Q: What does r2SCAN meta-GGA give for Bi3 La1 Rh2 (space group Pmc2_1)?
A: The avg. Bader charge (La) is 1.43 e, the avg. Bader charge (Rh) is -0.81 e and the avg. Bader charge (Bi) is 0.06 e.